DFT results

When Li2PdAl (F-43m) is calculated with GGA-PBEsol (remark: without LO-TO splitting), the highest optical phonon frequency at Γ is 438 1/cm.
We ran r²SCANh+SOC on orthorhombic Li2Cs3Br5 (Imm2) and found that its theoretical minimum direct energy gap is 5.597 eV.
When monoclinic AlIn2PAs2 (Cm) is calculated with GGA-PBEsol, the theoretical electronic band gap is 0.47 eV.
When rhombohedral ZnCd2MgSe4 (R3m) is calculated with HSE06 (remark: without LO-TO splitting), the highest optical phonon frequency at Γ is 304 1/cm.
When monoclinic Pt6Si3Ge (C2/m) is calculated with PET-OMat-S (machine-learned potential), the Voigt–Reuss–Hill shear modulus is 65.06 GPa, the E_Hill is 175.2 GPa, the largest normal-mode wavenumber at the simulation cell's Brillouin-zone center is 370.0 1/cm, the E_mix (ref. Pt3Ge2 and Pt3Si2, both Cmcm) is -3.949 meV/atom, the ν (Hill average) is 0.347 and the longitudinal sound speed in the polycrystalline material is 4.424 km s⁻¹.
When ScNbGe (P4/nmm) is calculated with MACE-MPA-0 (machine-learned potential), the cell volume per atom is 18.9 Å3/atom.
We ran HSE06 on orthorhombic MgHgSe2 (Pmc21) (+3.6% biaxial (001) strain at constant perpendicular cell length) (remark: without LO-TO splitting) and found that its highest optical phonon frequency at Γ is 251 1/cm.
We ran GGA-PBEsol on KRbTl2O2 (Cm) and found that its electron band mass is 0.39 m_e.
When Sc4Ag4Al3In (Imm2) is calculated with r²SCAN, the crystallographic density Dx is 5.783 g/cm3, the mean NN distance is 2.747 Å, the cell parameter a is 4.563 Å, the b-axis lattice constant is 12.84 Å, the cell length c is 7.912 Å and the average distance from In to its 3 nearest neighbors is 2.701 Å.
When monoclinic Zn4Mg2S2Te3Se (C2) is calculated with GGA-PBEsol (remark: doubtful), the static relative permittivity is 9.9.
We ran GGA-PBEsol on Zn4SeS2Te (I-4) (+1% biaxial strain in the (100) plane) (remark: without LO-TO splitting) and found that its highest optical phonon frequency at Γ is 302 1/cm.
We ran rSCAN on orthorhombic iridium diboride (IrB2) (Pmmn) and found that its DOS within ~0.2 eV of EF is 0.263 states/eV per atom.
When tetragonal SnPtPd2 (P4/mmm) ((001) in-plane biaxial strain of -3%) is calculated with GGA-PBEsol (remark: doubtful: the average over energy may be far from the value at the Fermi level itself, and can even change the other way), the DOS within ~0.2 eV of EF is 0.293 states/eV per atom.
When cubic Cr3TiN4 (Pm-3m) is calculated with PBEsol+SOC (remark: not the ground state; doubtful: it includes the strain energy of another functional's geometry), the E_mix (ref. TiN and CrN, both Fm-3m) is -42.08 meV/atom.
We ran HISS on chalcopyrite TlAgSe2 and found that its theoretical minimum direct energy gap is 0.300 eV.
We ran vdW-DF2 on hexagonal SnNi (P6/mmm) and found that its DOS within ~0.2 eV of EF is 0.799 states/eV per atom.